Task: estimate the DFT-PBEsol result for MoAl12 (space group Im-3).
Answer: unit-cell parameter a 7.536 Å
Measurements on it find a = 7.575 Å (body-centred cubic).

Task: estimate the DFT-HSE06 result for a neutral scandium-on-zinc antisite defect (next to 8 Sc, 3 Si and 3 Zn) in scandium zinc silicide (Sc4Zn3Si) (space group #166) (32-atom host supercell, chemical potentials taken from the elemental phases) (remark: doubtful: it includes the strain energy of another functional's geometry).
Answer: ΔE_f 1.63 eV